formula; symmetry; method; DOS within ~0.2 eV of EF [states/eV per atom]
orthorhombic Ga2Cu3Ni3; Pmmm; r2SCAN+SOC; 0.333